First-principles data

Al₂SSe₂ (I4₁md, No. 109)
functional: r2SCAN+D4
remark: doubtful: it includes the strain energy of another functional's geometry
E − E(Imm2): 42.74 meV atom⁻¹